optB88-vdW//rev-vdW-DF2 predicts that the surface reaction CCHCHCCCO_ads → CCHCHCC_ads + CO_ads over Mo(111) (remark: the same calculation in rev-vdW-DF2 missed its lab check; the barrier may be too low, as DFT didn't follow the whole path) has an activation barrier from the adsorbed reactant of 0.65 eV.
transition-state theory on ωB97M-V//r2SCAN+rVV10 gives the reaction O-[C3H9Si]* + AlMe3 → O-AlMe2* + [C3H9Si]Me (AlMe3 = trimethylaluminium) at a full inhibitor layer of (dimethylamino)trimethylsilane (bound by SiMe3(NMe2) + H* → SiC3H9* + C2H7N; 2.8 per nm²) on amorphous SiO2 with 4.1 OH/nm² (1.45 nm² supercell, gas pressure 10 Pa) (remark: not checked against measurements; one patch of a glass that a learned potential made; the slab has a lower form; with estimated vibrations) a log10 of the net rate per site in s⁻¹, ignoring competing reactions (150 °C) of -17.2, a log10 of the net rate per site in s⁻¹, ignoring competing reactions (250 °C) of -14.6 and a log10 of the net rate per site in s⁻¹, ignoring competing reactions (350 °C) of -12.8.
PBE0-D3(BJ)//ωB97X-D3(BJ) predicts that the gas-phase ion-pair formation e⁻ + MoO2Cl2 → MoOCl2⁺ + O⁻ + e⁻ (remark: not checked against measurements) has a thermochemical threshold energy at 0 K of 13.69 eV.
rev-vdW-DF2//r2SCAN+rVV10 gives the removal of one surface atom as H2O(g) on OH-terminated a-InGaZnO4 with 6.9 HF/nm² adsorbed (rearranged structure) (surface area of 1.16 nm² per cell) (remark: not checked against measurements; a rebuilt layer, which a real surface needn't reach; an upper bound; one patch of a glass that a learned potential made) a removal energy (at the easiest site found, with any ligands taken from the surface) of 0.94 eV.